Relaxed structures from a DFT study of the reaction SiHCl3(g) → SiCl3* + H* (dissociative adsorption; SiCl3 goes to the Sn atom and H to the Ge atom) at neighbouring atoms of two dimers in one row (bare Ge and bare Sn) on clean Ge(001)-2×1

They can include metastable forms and reference structures, such as a clean host or a free molecule. Learned potentials proposed many of the starting structures, and made any amorphous part.

A slab (Cl3Ge111H33SiSn), relaxed in r2SCAN+rVV10 with the first 64 atoms held:
149
Lattice="16.001 0 0 0 16.001 0 0 0 27.5" pbc="T T F"
H 2 0.829 6
H 6 0.829 6
H 10.001 0.829 6
H 14.001 0.829 6
H 2 3.171 6
H 6 3.171 6
H 10.001 3.171 6
H 14.001 3.171 6
H 2 4.829 6
H 6 4.829 6
H 10.001 4.829 6
H 14.001 4.829 6
H 2 7.171 6
H 6 7.171 6
H 10.001 7.171 6
H 14.001 7.171 6
H 2 8.83 6
H 6 8.83 6
H 10.001 8.83 6
H 14.001 8.83 6
H 2 11.172 6
H 6 11.172 6
H 10.001 11.172 6
H 14.001 11.172 6
H 2 12.83 6
H 6 12.83 6
H 10.001 12.83 6
H 14.001 12.83 6
H 2 15.172 6
H 6 15.172 6
H 10.001 15.172 6
H 14.001 15.172 6
Ge 2 2 7
Ge 6 2 7
Ge 10.001 2 7
Ge 14.001 2 7
Ge 2 6 7
Ge 6 6 7
Ge 10.001 6 7
Ge 14.001 6 7
Ge 2 10.001 7
Ge 6 10.001 7
Ge 10.001 10.001 7
Ge 14.001 10.001 7
Ge 2 14.001 7
Ge 6 14.001 7
Ge 10.001 14.001 7
Ge 14.001 14.001 7
Ge 0 2 8.414
Ge 4 2 8.414
Ge 8.001 2 8.414
Ge 12.001 2 8.414
Ge 0 6 8.414
Ge 4 6 8.414
Ge 8.001 6 8.414
Ge 12.001 6 8.414
Ge 0 10.001 8.414
Ge 4 10.001 8.414
Ge 8.001 10.001 8.414
Ge 12.001 10.001 8.414
Ge 0 14.001 8.414
Ge 4 14.001 8.414
Ge 8.001 14.001 8.414
Ge 12.001 14.001 8.414
Ge 4.061 0.002 9.819
Ge 7.991 -0.001 9.828
Ge 15.991 0.001 9.822
Ge 4.008 4 9.823
Ge 7.932 4.001 9.823
Ge 12.011 4.001 9.826
Ge 15.934 4.001 9.823
Ge 4.062 7.997 9.82
Ge 7.992 8.002 9.829
Ge 12.059 8 9.827
Ge 15.989 8 9.822
Ge 4.016 12 9.825
Ge 7.938 12.001 9.824
Ge 12.017 12.002 9.821
Ge 15.938 12.001 9.822
Ge 12.062 15.999 9.826
Ge 2.034 0.005 11.143
Ge 1.964 4.002 11.144
Ge 9.963 4.005 11.144
Ge 2.032 8.001 11.142
Ge 1.968 12.001 11.142
Ge 9.975 12.003 11.139
Ge 10.034 8.015 11.164
Ge 10.035 15.985 11.158
Ge 6.026 0.004 11.319
Ge 14.035 0.002 11.321
Ge 5.963 4.002 11.328
Ge 13.968 4.001 11.329
Ge 6.026 7.991 11.323
Ge 14.032 7.997 11.323
Ge 5.971 11.999 11.333
Ge 13.971 12 11.325
Ge 2.002 2.004 12.537
Ge 10 1.999 12.529
Ge 1.997 6.003 12.534
Ge 9.993 6.002 12.547
Ge 1.998 10.001 12.533
Ge 9.998 10.029 12.549
Ge 1.999 14.004 12.528
Ge 9.996 13.977 12.555
Ge 5.993 2.001 12.783
Ge 14.008 1.998 12.784
Ge 5.993 5.995 12.796
Ge 13.999 6.001 12.789
Ge 5.994 9.985 12.777
Ge 14 9.995 12.777
Ge 5.995 14.012 12.779
Ge 14.008 14.005 12.779
Ge 3.914 1.877 14.133
Ge 11.922 1.864 14.116
Ge 0.088 2.133 14.13
Ge 8.08 2.131 14.118
Ge 8.073 5.829 14.144
Ge 0.082 5.869 14.127
Ge 3.905 6.137 14.131
Ge 11.916 6.133 14.132
Ge 3.914 9.87 14.126
Ge 11.927 9.87 14.127
Ge 0.079 10.13 14.119
Ge 8.072 10.073 14.11
Ge 0.088 13.874 14.121
Ge 8.064 13.904 14.13
Ge 3.913 14.138 14.121
Ge 11.932 14.124 14.124
Ge 0.987 0.002 14.913
Ge 8.988 0.018 14.884
Ge 3.013 4.007 14.92
Ge 11.036 3.994 14.901
Ge 0.976 8.002 14.905
Ge 8.974 7.956 14.897
Ge 3.018 12.004 14.902
Ge 11.111 11.998 14.977
Ge 3.378 0.001 15.741
Ge 0.622 4.003 15.747
Ge 8.65 3.965 15.732
Ge 3.361 8.007 15.742
Ge 11.366 8.001 15.749
Ge 0.625 12.001 15.731
Ge 11.371 15.999 15.728
Sn 8.557 11.979 15.991
Cl 5.702 5.534 17.513
Cl 6.898 8.629 17.609
H 8.49 6.244 17.718
Si 7.197 6.709 18.234
Cl 7.192 6.649 20.258

A slab (Cl3Ge111H33SiSn), relaxed in r2SCAN+rVV10 with the first 64 atoms held:
149
Lattice="16.001 0 0 0 16.001 0 0 0 27.5" pbc="T T F"
H 2 0.829 6
H 6 0.829 6
H 10.001 0.829 6
H 14.001 0.829 6
H 2 3.171 6
H 6 3.171 6
H 10.001 3.171 6
H 14.001 3.171 6
H 2 4.829 6
H 6 4.829 6
H 10.001 4.829 6
H 14.001 4.829 6
H 2 7.171 6
H 6 7.171 6
H 10.001 7.171 6
H 14.001 7.171 6
H 2 8.83 6
H 6 8.83 6
H 10.001 8.83 6
H 14.001 8.83 6
H 2 11.172 6
H 6 11.172 6
H 10.001 11.172 6
H 14.001 11.172 6
H 2 12.83 6
H 6 12.83 6
H 10.001 12.83 6
H 14.001 12.83 6
H 2 15.172 6
H 6 15.172 6
H 10.001 15.172 6
H 14.001 15.172 6
Ge 2 2 7
Ge 6 2 7
Ge 10.001 2 7
Ge 14.001 2 7
Ge 2 6 7
Ge 6 6 7
Ge 10.001 6 7
Ge 14.001 6 7
Ge 2 10.001 7
Ge 6 10.001 7
Ge 10.001 10.001 7
Ge 14.001 10.001 7
Ge 2 14.001 7
Ge 6 14.001 7
Ge 10.001 14.001 7
Ge 14.001 14.001 7
Ge 0 2 8.414
Ge 4 2 8.414
Ge 8.001 2 8.414
Ge 12.001 2 8.414
Ge 0 6 8.414
Ge 4 6 8.414
Ge 8.001 6 8.414
Ge 12.001 6 8.414
Ge 0 10.001 8.414
Ge 4 10.001 8.414
Ge 8.001 10.001 8.414
Ge 12.001 10.001 8.414
Ge 0 14.001 8.414
Ge 4 14.001 8.414
Ge 8.001 14.001 8.414
Ge 12.001 14.001 8.414
Ge 4.062 0.002 9.82
Ge 7.993 -0.001 9.829
Ge 12.06 -0.001 9.828
Ge 15.989 0.002 9.822
Ge 4.008 4 9.822
Ge 7.933 4 9.822
Ge 12.013 3.999 9.823
Ge 15.933 4.001 9.823
Ge 4.06 7.998 9.819
Ge 7.992 8.002 9.827
Ge 12.06 8.001 9.826
Ge 15.989 8 9.823
Ge 4.016 12.001 9.826
Ge 7.939 12.001 9.825
Ge 12.018 12.001 9.822
Ge 15.939 12 9.823
Ge 2.033 0.001 11.143
Ge 1.963 3.998 11.142
Ge 9.966 3.997 11.139
Ge 2.033 8 11.143
Ge 1.97 11.999 11.144
Ge 9.976 12.003 11.141
Ge 10.034 8.014 11.16
Ge 10.034 15.987 11.165
Ge 6.027 0.006 11.321
Ge 14.034 0.004 11.325
Ge 5.963 3.999 11.325
Ge 13.967 4.001 11.331
Ge 6.025 7.996 11.318
Ge 14.032 7.997 11.324
Ge 5.972 12.003 11.333
Ge 13.973 12 11.328
Ge 1.998 1.999 12.535
Ge 9.996 2.001 12.542
Ge 1.995 5.998 12.53
Ge 9.997 5.996 12.528
Ge 2.002 9.999 12.536
Ge 9.999 10.027 12.549
Ge 2.001 14.001 12.531
Ge 9.999 13.977 12.557
Ge 5.996 2.004 12.788
Ge 13.999 2.001 12.79
Ge 5.992 5.998 12.782
Ge 13.993 6.002 12.792
Ge 5.993 9.989 12.776
Ge 14.004 9.994 12.78
Ge 5.997 14.015 12.781
Ge 14.01 14.006 12.78
Ge 3.912 1.869 14.128
Ge 11.913 1.88 14.132
Ge 0.084 2.128 14.129
Ge 8.074 2.162 14.138
Ge 8.081 5.846 14.107
Ge 0.082 5.867 14.125
Ge 3.909 6.124 14.123
Ge 11.904 6.136 14.131
Ge 3.919 9.864 14.13
Ge 11.928 9.873 14.128
Ge 0.086 10.128 14.125
Ge 8.07 10.099 14.108
Ge 0.09 13.87 14.124
Ge 8.068 13.925 14.131
Ge 3.915 14.133 14.123
Ge 11.936 14.13 14.127
Ge 8.987 0.043 14.89
Ge 3.011 3.997 14.914
Ge 11.007 4.007 14.921
Ge 0.98 7.997 14.911
Ge 8.963 7.974 14.894
Ge 3.025 11.998 14.908
Ge 0.986 15.999 14.914
Ge 11.109 12.003 14.968
Ge 11.371 0.003 15.732
Ge 0.621 3.999 15.741
Ge 3.372 7.991 15.738
Ge 0.634 11.999 15.736
Ge 3.377 15.999 15.741
Ge 8.614 4.018 15.751
Ge 11.362 8.005 15.752
Sn 8.566 12 15.992
H 7.637 8.057 16.69
Si 7.206 8.256 18.101
Cl 5.888 9.793 18.159
Cl 6.335 6.545 18.737
Cl 8.84 8.689 19.212

A slab (Cl3Ge111H33SiSn), relaxed in r2SCAN+rVV10 with the first 64 atoms held:
149
Lattice="16.001 0 0 0 16.001 0 0 0 27.5" pbc="T T F"
H 2 0.829 6
H 6 0.829 6
H 10.001 0.829 6
H 14.001 0.829 6
H 2 3.171 6
H 6 3.171 6
H 10.001 3.171 6
H 14.001 3.171 6
H 2 4.829 6
H 6 4.829 6
H 10.001 4.829 6
H 14.001 4.829 6
H 2 7.171 6
H 6 7.171 6
H 10.001 7.171 6
H 14.001 7.171 6
H 2 8.83 6
H 6 8.83 6
H 10.001 8.83 6
H 14.001 8.83 6
H 2 11.172 6
H 6 11.172 6
H 10.001 11.172 6
H 14.001 11.172 6
H 2 12.83 6
H 6 12.83 6
H 10.001 12.83 6
H 14.001 12.83 6
H 2 15.172 6
H 6 15.172 6
H 10.001 15.172 6
H 14.001 15.172 6
Ge 2 2 7
Ge 6 2 7
Ge 10.001 2 7
Ge 14.001 2 7
Ge 2 6 7
Ge 6 6 7
Ge 10.001 6 7
Ge 14.001 6 7
Ge 2 10.001 7
Ge 6 10.001 7
Ge 10.001 10.001 7
Ge 14.001 10.001 7
Ge 2 14.001 7
Ge 6 14.001 7
Ge 10.001 14.001 7
Ge 14.001 14.001 7
Ge 0 2 8.414
Ge 4 2 8.414
Ge 8.001 2 8.414
Ge 12.001 2 8.414
Ge 0 6 8.414
Ge 4 6 8.414
Ge 8.001 6 8.414
Ge 12.001 6 8.414
Ge 0 10.001 8.414
Ge 4 10.001 8.414
Ge 8.001 10.001 8.414
Ge 12.001 10.001 8.414
Ge 0 14.001 8.414
Ge 4 14.001 8.414
Ge 8.001 14.001 8.414
Ge 12.001 14.001 8.414
Ge 4.061 0.003 9.819
Ge 7.992 -0.001 9.829
Ge 12.059 -0.001 9.828
Ge 15.988 0.002 9.823
Ge 4.01 4 9.823
Ge 7.933 4 9.822
Ge 12.013 3.998 9.822
Ge 15.935 4 9.823
Ge 4.061 7.998 9.819
Ge 7.992 8.003 9.828
Ge 12.059 8.002 9.826
Ge 15.989 8 9.823
Ge 4.016 12.001 9.826
Ge 7.938 12.001 9.825
Ge 12.017 12.001 9.822
Ge 15.938 12.001 9.822
Ge 2.032 0.002 11.142
Ge 1.964 4 11.143
Ge 9.968 3.995 11.137
Ge 2.033 8.001 11.143
Ge 1.968 12 11.142
Ge 9.976 11.998 11.141
Ge 10.034 8.012 11.161
Ge 10.033 15.987 11.166
Ge 6.026 0.009 11.32
Ge 14.031 0.003 11.325
Ge 5.964 4.003 11.326
Ge 13.969 4 11.328
Ge 6.026 7.997 11.319
Ge 14.031 7.997 11.323
Ge 5.972 12.002 11.333
Ge 13.973 11.999 11.326
Ge 1.997 2 12.534
Ge 9.995 2 12.543
Ge 1.998 6.001 12.533
Ge 9.992 5.992 12.524
Ge 1.999 10.001 12.533
Ge 1.998 14.001 12.529
Ge 9.991 10.024 12.554
Ge 9.995 13.974 12.554
Ge 5.996 2.006 12.788
Ge 13.998 2.001 12.789
Ge 5.996 6.001 12.786
Ge 13.997 5.999 12.787
Ge 5.994 9.99 12.779
Ge 14.003 9.994 12.779
Ge 5.991 14.017 12.778
Ge 14.006 14.004 12.78
Ge 3.911 1.874 14.127
Ge 11.913 1.876 14.134
Ge 0.083 2.129 14.128
Ge 8.073 2.17 14.14
Ge 0.083 5.87 14.127
Ge 8.089 5.853 14.108
Ge 3.912 6.133 14.128
Ge 11.905 6.122 14.117
Ge 3.915 9.87 14.125
Ge 11.926 9.867 14.127
Ge 0.084 10.127 14.123
Ge 8.07 10.096 14.118
Ge 0.086 13.871 14.122
Ge 8.063 13.935 14.123
Ge 3.911 14.136 14.123
Ge 11.929 14.122 14.126
Ge 0.984 -0.001 14.912
Ge 8.985 0.05 14.888
Ge 3.011 4.003 14.913
Ge 11.006 4.001 14.923
Ge 0.983 7.999 14.914
Ge 8.959 7.975 14.927
Ge 3.017 12.003 14.907
Ge 11.106 11.996 14.976
Ge 3.374 0.002 15.74
Ge 0.62 4 15.741
Ge 3.375 8.003 15.742
Ge 11.381 7.987 15.735
Ge 0.624 11.999 15.734
Ge 11.367 15.999 15.73
Ge 8.614 4.024 15.755
Sn 8.549 12.013 15.983
Cl 7.551 8 17.535
H 9.863 9.667 17.968
Si 8.981 8.817 18.773
Cl 10.022 7.312 19.634
Cl 8.031 9.915 20.182

A slab (Cl3Ge111H35SiSn), relaxed in r2SCAN+rVV10 with the first 64 atoms held:
151
Lattice="16.001 0 0 0 16.001 0 0 0 27.5" pbc="T T F"
H 2 0.829 6
H 6 0.829 6
H 10.001 0.829 6
H 14.001 0.829 6
H 2 3.171 6
H 6 3.171 6
H 10.001 3.171 6
H 14.001 3.171 6
H 2 4.829 6
H 6 4.829 6
H 10.001 4.829 6
H 14.001 4.829 6
H 2 7.171 6
H 6 7.171 6
H 10.001 7.171 6
H 14.001 7.171 6
H 2 8.83 6
H 6 8.83 6
H 10.001 8.83 6
H 14.001 8.83 6
H 2 11.172 6
H 6 11.172 6
H 10.001 11.172 6
H 14.001 11.172 6
H 2 12.83 6
H 6 12.83 6
H 10.001 12.83 6
H 14.001 12.83 6
H 2 15.172 6
H 6 15.172 6
H 10.001 15.172 6
H 14.001 15.172 6
Ge 2 2 7
Ge 6 2 7
Ge 10.001 2 7
Ge 14.001 2 7
Ge 2 6 7
Ge 6 6 7
Ge 10.001 6 7
Ge 14.001 6 7
Ge 2 10.001 7
Ge 6 10.001 7
Ge 10.001 10.001 7
Ge 14.001 10.001 7
Ge 2 14.001 7
Ge 6 14.001 7
Ge 10.001 14.001 7
Ge 14.001 14.001 7
Ge 0 2 8.414
Ge 4 2 8.414
Ge 8.001 2 8.414
Ge 12.001 2 8.414
Ge 0 6 8.414
Ge 4 6 8.414
Ge 8.001 6 8.414
Ge 12.001 6 8.414
Ge 0 10.001 8.414
Ge 4 10.001 8.414
Ge 8.001 10.001 8.414
Ge 12.001 10.001 8.414
Ge 0 14.001 8.414
Ge 4 14.001 8.414
Ge 8.001 14.001 8.414
Ge 12.001 14.001 8.414
Ge 4.053 0.005 9.816
Ge 7.992 0.004 9.824
Ge 12.061 0.003 9.824
Ge 15.984 0.002 9.825
Ge 4.017 4.001 9.827
Ge 7.941 3.998 9.826
Ge 12.014 3.994 9.823
Ge 15.942 3.999 9.822
Ge 4.056 7.998 9.821
Ge 7.983 8 9.822
Ge 12.047 8.001 9.824
Ge 15.985 8 9.824
Ge 4.017 12 9.827
Ge 7.956 12.001 9.825
Ge 12.021 12 9.823
Ge 15.941 12.001 9.823
Ge 2.028 0.003 11.143
Ge 1.97 4.001 11.145
Ge 9.974 3.996 11.148
Ge 2.028 7.999 11.146
Ge 1.97 12.001 11.146
Ge 10.017 8.008 11.153
Ge 9.986 11.992 11.151
Ge 10.033 15.994 11.153
Ge 6.02 0.019 11.307
Ge 5.974 4.01 11.335
Ge 13.974 3.993 11.323
Ge 6.021 7.987 11.32
Ge 14.02 8.002 11.319
Ge 5.986 11.997 11.323
Ge 13.976 12.007 11.331
Ge 14.028 15.998 11.331
Ge 1.999 2.001 12.535
Ge 2 6 12.537
Ge 9.964 5.993 12.511
Ge 1.996 9.999 12.535
Ge 9.997 10.004 12.532
Ge 2.001 14.005 12.532
Ge 10.049 13.995 12.519
Ge 10 1.995 12.555
Ge 5.968 14.021 12.748
Ge 5.992 2.005 12.79
Ge 14.005 1.999 12.793
Ge 6.014 6 12.809
Ge 14.015 5.997 12.773
Ge 5.978 9.988 12.773
Ge 14.007 9.995 12.782
Ge 13.995 14.007 12.8
Ge 8.078 14.071 14.016
Ge 3.91 1.873 14.133
Ge 0.089 2.125 14.132
Ge 0.088 5.87 14.135
Ge 8.124 5.89 14.118
Ge 11.902 6.015 14.063
Ge 3.916 6.136 14.131
Ge 3.906 9.869 14.126
Ge 8.082 9.922 14.059
Ge 11.895 9.992 14.075
Ge 0.086 10.131 14.134
Ge 0.089 13.871 14.127
Ge 3.91 14.139 14.126
Ge 11.898 14.108 14.123
Ge 11.927 1.85 14.151
Ge 8.067 2.173 14.15
Ge 9.033 0.096 14.941
Ge 10.955 3.943 14.94
Ge 3.013 4.007 14.917
Ge 0.986 8.001 14.921
Ge 3.027 12.004 14.917
Ge 0.994 15.997 14.917
Ge 8.716 7.933 15.318
Ge 11.21 7.996 15.335
Ge 11.45 12.032 15.356
Sn 8.782 12.013 15.474
Ge 0.621 3.997 15.747
Ge 8.573 4.034 15.748
Ge 3.379 8.005 15.749
Ge 0.628 12.005 15.749
Ge 3.387 0 15.751
Ge 11.423 15.975 15.758
H 8.208 7.986 16.77
H 11.769 7.969 16.767
H 12.062 11.994 16.766
Cl 5.535 12.084 17.457
Si 7.564 12.37 17.703
Cl 7.819 14.313 18.322
Cl 8.171 11.132 19.213

A slab (Cl3Ge111H33SiSn), relaxed in r2SCAN+rVV10 with the first 64 atoms held:
149
Lattice="16.001 0 0 0 16.001 0 0 0 27.5" pbc="T T F"
H 2 0.829 6
H 6 0.829 6
H 10.001 0.829 6
H 14.001 0.829 6
H 2 3.171 6
H 6 3.171 6
H 10.001 3.171 6
H 14.001 3.171 6
H 2 4.829 6
H 6 4.829 6
H 10.001 4.829 6
H 14.001 4.829 6
H 2 7.171 6
H 6 7.171 6
H 10.001 7.171 6
H 14.001 7.171 6
H 2 8.83 6
H 6 8.83 6
H 10.001 8.83 6
H 14.001 8.83 6
H 2 11.172 6
H 6 11.172 6
H 10.001 11.172 6
H 14.001 11.172 6
H 2 12.83 6
H 6 12.83 6
H 10.001 12.83 6
H 14.001 12.83 6
H 2 15.172 6
H 6 15.172 6
H 10.001 15.172 6
H 14.001 15.172 6
Ge 2 2 7
Ge 6 2 7
Ge 10.001 2 7
Ge 14.001 2 7
Ge 2 6 7
Ge 6 6 7
Ge 10.001 6 7
Ge 14.001 6 7
Ge 2 10.001 7
Ge 6 10.001 7
Ge 10.001 10.001 7
Ge 14.001 10.001 7
Ge 2 14.001 7
Ge 6 14.001 7
Ge 10.001 14.001 7
Ge 14.001 14.001 7
Ge 0 2 8.414
Ge 4 2 8.414
Ge 8.001 2 8.414
Ge 12.001 2 8.414
Ge 0 6 8.414
Ge 4 6 8.414
Ge 8.001 6 8.414
Ge 12.001 6 8.414
Ge 0 10.001 8.414
Ge 4 10.001 8.414
Ge 8.001 10.001 8.414
Ge 12.001 10.001 8.414
Ge 0 14.001 8.414
Ge 4 14.001 8.414
Ge 8.001 14.001 8.414
Ge 12.001 14.001 8.414
Ge 4.053 0.005 9.815
Ge 7.99 0.002 9.823
Ge 12.062 0.002 9.824
Ge 15.985 0.002 9.823
Ge 4.016 4 9.826
Ge 7.94 3.999 9.826
Ge 12.014 3.995 9.823
Ge 15.943 3.999 9.82
Ge 4.056 7.997 9.82
Ge 7.983 8.002 9.826
Ge 12.047 8.002 9.827
Ge 15.986 8 9.823
Ge 4.016 12 9.826
Ge 7.956 11.999 9.829
Ge 12.021 11.998 9.826
Ge 15.941 12.002 9.822
Ge 2.028 0.003 11.143
Ge 1.97 4.001 11.145
Ge 9.974 3.991 11.147
Ge 2.028 8.001 11.146
Ge 1.97 12.003 11.145
Ge 10.034 15.993 11.15
Ge 10.021 8.002 11.162
Ge 9.991 11.985 11.163
Ge 6.018 0.02 11.306
Ge 14.029 0.002 11.328
Ge 5.971 4.008 11.333
Ge 13.975 3.993 11.32
Ge 6.018 7.987 11.321
Ge 14.022 8.001 11.319
Ge 5.982 11.999 11.324
Ge 13.978 12.01 11.331
Ge 1.999 2.002 12.535
Ge 1.999 6 12.536
Ge 9.955 5.99 12.52
Ge 1.996 10.001 12.534
Ge 2.001 14.006 12.532
Ge 10.039 13.99 12.523
Ge 9.999 1.99 12.551
Ge 9.967 9.995 12.559
Ge 5.965 14.025 12.748
Ge 5.993 2.005 12.79
Ge 14.004 2.001 12.791
Ge 6.009 5.998 12.806
Ge 14.019 5.996 12.77
Ge 5.967 9.991 12.771
Ge 14.013 9.996 12.779
Ge 13.997 14.012 12.798
Ge 8.068 14.076 14.021
Ge 3.91 1.873 14.132
Ge 11.922 1.865 14.141
Ge 0.089 2.127 14.131
Ge 8.067 2.18 14.148
Ge 0.088 5.868 14.133
Ge 8.11 5.884 14.12
Ge 11.913 6.03 14.067
Ge 3.913 6.135 14.13
Ge 3.901 9.871 14.127
Ge 8.048 9.925 14.085
Ge 11.916 10.006 14.088
Ge 0.088 10.133 14.131
Ge 0.088 13.872 14.126
Ge 3.908 14.139 14.125
Ge 11.907 14.123 14.122
Ge 9.033 0.101 14.935
Ge 3.011 4.006 14.916
Ge 10.965 3.96 14.935
Ge 0.984 8.001 14.916
Ge 3.025 12.007 14.919
Ge 0.993 15.998 14.916
Ge 8.697 7.928 15.316
Ge 11.218 8.006 15.352
Ge 11.483 12.046 15.386
Sn 8.794 12.019 15.472
Ge 0.621 3.997 15.747
Ge 3.375 8.004 15.747
Ge 11.421 15.992 15.746
Ge 3.386 0.001 15.751
Ge 8.581 4.035 15.751
Ge 0.623 12.006 15.75
H 8.189 7.968 16.768
Cl 5.535 12.06 17.455
Si 7.561 12.382 17.696
Cl 7.79 14.336 18.293
Cl 8.187 11.172 19.221
